Simulation summary

With DFT (r2SCAN), we obtain for BeSrGeO4(010) surface (space group Cc, No. 9) an E_surf of 1.28 J m-2.
With DFT (r2SCAN), we obtain for the (1-12) surface of La16TbIr15O48 (space group P1) (remark: may be polar) an E_surf of 1.46 J m-2.
With DFT (r2SCAN), we obtain for Re5WZr3(01-12) surface (space group R-3, No. 148) an E_surf of 3.02 J m-2.
With r²SCAN+rVV10, we obtain for V7Te10(1-10) surface (space group P-1, No. 2) an E_surf of 0.66 J m-2.
With DFT (r2SCAN), we obtain for the (011) surface of Ni7PdSi8 (space group P-1) (no spin) an E_surf of 1.78 J m-2.
Calculations on the (0001) surface of LiZr2TaC2S2 (space group P63mc) with DFT (r2SCAN) yield an E_surf of 0.65 J m-2.
Calculations on Au3Pd6H(031) surface (space group Pmmn, No. 59) with DFT (r2SCAN) yield an E_surf of 1.19 J m-2.
Calculations on the (112) surface of La2TiVO6 (space group P21/c) with DFT (r2SCAN) yield an E_surf of 1.30 J m-2.
Calculations on Al2BiLaO6(110) surface (space group Cmc21, No. 36) with DFT (r2SCAN) yield an E_surf of 1.21 J m-2.
Calculations on Ga2Mg29Te32(100) surface (space group P-42m, No. 111) with r²SCAN+rVV10 yield an E_surf of 0.73 J m-2.
With DFT (r2SCAN), we obtain for RuNiP(210) surface (space group F-43m, No. 216) (ISPIN = 1) an E_surf of 2.09 J m-2.
Calculations on the (102) surface of SmNi2As2 (space group I4/mmm) (no spin) with DFT (r2SCAN) yield an E_surf of 0.91 J m-2.
With DFT (r2SCAN), we obtain for TiAl3-type Pt3V(111) surface an E_surf of 2.19 J m-2.
With r²SCAN+rVV10, we obtain for GaBaC3(0001) surface (space group P6/mmm, No. 191) an E_surf of 0.66 J m-2.
With r²SCAN+rVV10, we obtain for SiB6CP6(0001) surface (space group R3m, No. 160) (remark: may be polar) an E_surf of 2.63 J m-2.
Calculations on ZrNTe(0001) surface (space group R-3m, No. 166) with DFT (r2SCAN) yield an E_surf of 0.03 J m-2.
Calculations on Ni4O7(10-12) surface (space group P3m1, No. 156) with DFT (r2SCAN) yield an E_surf of 0.47 J m-2.
With DFT (r2SCAN), we obtain for the (10-10) surface of Na6WN4 (space group P63mc) an E_surf of 0.52 J m-2.
Calculations on the (101) surface of GeS2 (space group I41/acd) with DFT (r2SCAN) yield an E_surf of 0.44 J m-2.
With DFT (r2SCAN), we obtain for the (111) surface of MgCdAs4 (space group F222) (remark: may be polar) an E_surf of 0.64 J m-2.
With r²SCAN+D4, we obtain for trigonal platinum dibismuthide(0001) surface (space group P31m, No. 157) an E_surf of 0.33 J m-2.
Calculations on the (0001) surface of SrAl3 (space group P63/mmc) with DFT (r2SCAN) yield an E_surf of 0.67 J m-2.
With r²SCAN+rVV10, we obtain for the (0001) surface of CsLaThGeS2 (space group P3m1) (remark: may be polar) an E_surf of 0.52 J m-2.
Calculations on Sc2Ag3YS6(0001) surface (space group P31m, No. 157) with DFT (r2SCAN) yield an E_surf of 0.59 J m-2.